Simulation summary

| Compound | Space group | Case | Functional | Remark | Result |
|---|---|---|---|---|---|
| SnAgPdHf | F-43m | - | LAK | - | N(E) within ~0.2 eV of E_F 0.346 states/eV per atom; average band velocity magnitude at E_F 7.124 10⁵ m/s |
| Ga2Pd2LaBa | P-3m1 | - | optB88-vdW | - | N(E) within ~0.2 eV of E_F 0.768 states/eV per atom |
| SnSi3 | P-4m2 | under uniaxial strain of +1.5% in the [100] direction | DFT (LDA) | - | mean atomic volume 23.2 A^3/atom |
| B20 RuGe | P213 | +2% uniaxial strain along [111], other dimensions held | BEEF-vdW | - | lowest zone-centre optic mode frequency (negative when imaginary) 112.8 cm-1 |
| SrAuSi2P3 | P21/m | - | DFT-HSE06 | - | formation energy per atom -0.48 eV/atom |
| Al2GaIn3P6 | Pmm2 | - | mBEEF | - | computed energy band gap 2.03 eV |
| CuSc2Mg2 | I4/mmm | - | HSE03 | - | N(E) within ~0.2 eV of E_F 0.477 states/eV per atom |
| Pd2RbCs3Te4 | C2 | at a pressure of 2 GPa | DFT (LDA) | - | computed energy band gap 0.61 eV |
| Hf2CN4 | P-3m1 | - | PET-OMat-S (machine-learned potential) | without LO-TO splitting | highest phonon wavenumber at q = 0 (without LO–TO splitting) 2083 cm-1 |
| Ta2TiSi2C5 | P3m1 | - | DFT-r2SCAN | without LO-TO splitting | highest phonon wavenumber at q = 0 (without LO–TO splitting) 797 cm-1 |
| VTi2Si3 | Amm2 | -0.8% biaxial strain parallel to (100) | WC | - | N(E) within ~0.2 eV of E_F 0.631 states/eV per atom |
| ZnCdMg2S4 | Cm | - | DFT-PBEsol | - | electron effective mass 0.20 m_0 |